| crystal | space group | case | functional | remark | result |
|---|---|---|---|---|---|
| Zr at the fcc Cu Σ9 (221)[1-10] symmetric tilt GB | - | Cu-site substitution, d = 0.5 Å from the GB plane, GB area per solute 0.77 nm² | r²SCAN | this method missed its lab check | impurity segregation energy with respect to the substitutional position in bulk Cu (negative = attractive) 0.04 eV |
| reactant-side complex in the gas-phase protolytic ligand exchange TaF5 + HN(CH3)2 → Ta(N(CH3)2)F4 + HF | - | singlet state | r2SCAN-D4//ωB97X-D3(BJ) | not checked against measurements | ΔH_298 with respect to the isolated reactants -144.2 kJ/mol |
| an adlayer of OH on Al-terminated Al3Ta(110) | - | 1.4 nm² cell | rev-vdW-DF2 | not checked against measurements | mean energy of formation per adsorbate from H2O(g) and H2(g) at 0.7 per nm² -1.46 eV; mean energy of formation per adsorbate from H2O(g) and H2(g) at 2.2 per nm² -1.49 eV; mean energy of formation per adsorbate from H2O(g) and H2(g) at 4.3 per nm² -1.46 eV |
| wurtzite AlN | - | Ta_Al center, neutral defect with 2 unpaired electrons, concentration 1 × 10²⁰ cm⁻³ | r2SCAN + T-matrix and Boltzmann transport | this method missed its lab check; leaves out scattering by the defect's spin or reorientation | mean phonon-defect scattering rate τ⁻¹ at a frequency of 2 THz 14 ns⁻¹; mean phonon-defect scattering rate τ⁻¹ at a frequency of 3 THz 370 ns⁻¹; mean phonon-defect scattering rate τ⁻¹ at a frequency of 4 THz 290 ns⁻¹; mean phonon-defect scattering rate τ⁻¹ at a frequency of 6 THz 120 ns⁻¹; mean phonon-defect scattering rate τ⁻¹ at a frequency of 8 THz 110 ns⁻¹; mean phonon-defect scattering rate τ⁻¹ at a frequency of 12 THz 100 ns⁻¹ |
| Ti_ad on free-standing puckered single-layer GeS | - | - | HSE | the same atoms are lower as another defect; such values missed their lab check | (2+/+) thermodynamic transition level above the valence band edge 0.24 eV; (2+/+) thermodynamic transition level below the conduction band edge 2.22 eV; (+2/+1) charge transition level relative to the vacuum level -5.35 eV; (+/0) thermodynamic transition level above the valence band edge 0.85 eV; (+/0) thermodynamic transition level below the conduction band edge 1.60 eV; (+1/0) charge transition level relative to the vacuum level -4.74 eV |
| an extra Ir atom in amorphous NbN | - | relaxed from the largest voids, mean over sites | r²SCAN | a learned potential made the glass | Bader effective charge of Ir at its stable site, positive for electron loss -0.46 e; volume of the Bader basin of Ir at its resting site 19.4 Å3; local magnetic moment of Ir in the relaxed position 0.0 μB; nearest-neighbor distance of Ir in the relaxed structure 2.08 Å |
| ZrO2 with the monoclinic P21/c structure, La acceptors on 12.5% of the cation sublattice, O-site vacancies (3.12%) providing charge compensation | - | epitaxially strained to the (111) plane of the polar phase at +2% biaxial strain, in its own lowest-energy orientation, single Zr28La4O62 SQS | r2SCAN+rVV10 | - | volume/cation 35.47 Å3; average in-plane normal stress, (σ1 + σ2)/2, tension positive -1.5 GPa |
| pristine tungsten (110) substrate | - | C atom (in C2H6Si; bonded to 3 H and Si, and to W of the surface) of the adsorbed product of the step SiMe3* → SiMe2* + Me* (earlier: SiMe3(NMe2) dissociates at its bond to NMe2), coverage 0.88 × 10¹⁴ cm⁻² | r2SCAN ΔSCF on r2SCAN+rVV10 geometries | not checked against measurements; the product may have lower forms | C 1s BE shift from C attached to 3 H and one Si in TMSDMA vapor, after addition of the adsorbate-free substrate's work function -0.83 eV; initial-state contribution to the C 1s core-level shift relative to C bonded to 3 H and Si in gas-phase SiMe3(NMe2), with the work function of the adsorbate-free surface added 2.04 eV; C 1s binding energy shift due to final-state screening (reference: carbon attached to 3 H and one Si in an isolated SiMe3(NMe2) molecule, after addition of the work function of the surface without adsorbate) -2.87 eV |
| hydroxylated monoclinic ZrO2(-111), with 4.5 bridging OH per nm² | - | bis(ethylcyclopentadienyl)ruthenium adsorbed on a full inhibitor layer of butanal (bound by butanal + H* → C4H9O*; 3.0 per nm²), less one molecule per cell,, 1.33 nm² cell | transition-state theory on ωB97M-V//r2SCAN+rVV10 | not checked against measurements; with estimated vibrations | Arrhenius activation energy of molecular desorption at 250 °C 1.21 eV; log10 k_des (k_des in s⁻¹) for desorption of the intact molecule at 150 °C 3.8; log10 k_des (k_des in s⁻¹) for desorption of the intact molecule at 250 °C 6.6; log10 k_des (k_des in s⁻¹) for desorption of the intact molecule at 350 °C 8.5 |
| w-Al0.75Sc0.25N:Gd with Gd at 4.17% of cation sites | - | unstressed, disorder represented by a single Al34Sc12Gd2N48 quasirandom cell | GGA-PBEsol | the same calculation in r2SCAN+rVV10 missed its lab check | piezoelectric coupling coefficient kt^2 17.2 % |
| clean NiAl(110) | - | C atom (bonded to 3 H and N; C-N 1.47 Å; one of 6 alike) of intact adsorbed Ti(NMe2)4, coverage 1.08 × 10¹⁴ cm⁻² | RPBE ΔSCF on r2SCAN+rVV10 geometries | its lab check passed, but had no case like this | C 1s BE (vs. EF, one-point calibration to experiment) 285.39 eV |
| am-In2O3 | - | In atom (bonded to 6 O at 2.05 to 2.25 Å), no defects, quench #4 | r2SCAN with semicore states | such values missed their lab check, which had only other elements; a learned potential made the glass; the sign means little, as η is near 1 | nuclear quadrupole interaction constant C_Q(¹¹⁵In) -169 MHz |
| O_i in a-In-Ga-Zn-O (In:Ga:Zn = 10:1:1) | - | EF at the CBM, referenced to ½O2 | DD-PBE0 | a learned potential made the glass; not checked against measurements, and a related check on crystals missed | SD of E_form over sites (charge state 0) 0.18 eV; SD of E_form over sites (charge state -2) 0.36 eV |
| β-Si3N4 | P63/m | interstitial Ti, net spin 3 μB at charge +1 and 2 μB at charge 0 | r²SCAN | one charge is never the lowest (negative U); such values missed their lab check | energy released on relaxing charge state +1 from the equilibrium geometry of charge state 0 to its own 0.63 eV; Huang–Rhys factor S for relaxation in charge state +1 from the geometry of charge state 0 9.4; accepting-mode phonon energy ħΩ for charge state +1, along the +1/0 configuration coordinate 55 meV; energy released on relaxing charge state 0 from the equilibrium geometry of charge state +1 to its own 0.49 eV; Huang–Rhys factor S for relaxation in charge state 0 from the geometry of charge state +1 7.6; accepting-mode phonon energy ħΩ for charge state 0, along the +1/0 configuration coordinate 48 meV |
| the aqueous half-reaction [VF4(H2O)2]⁻ + e⁻ ⇌ [VF4(H2O)2]²⁻ | - | - | ωB97M-V/SMD//B3LYP-D4 with no outer waters and a literature proton hydration energy | this method missed its lab check; the method's mean absolute error on like measurements is 0.49 V | standard reduction potential on the SHE scale -1.80 V |
| SnCaLi | No. 187 | r2SCAN lattice parameters and atomic positions | GGA-PBEsol | - | (ρ₀λ)_a, constant mean free path 31.6 ×10⁻¹⁶ Ω m²; c-axis ρ₀λ figure of merit in the constant-mean-free-path approximation 45.7 ×10⁻¹⁶ Ω m²; ratio λ/⟨σ⟩ of mean free path to direction-averaged conductivity (constant λ) 35.2 ×10⁻¹⁶ Ω m² |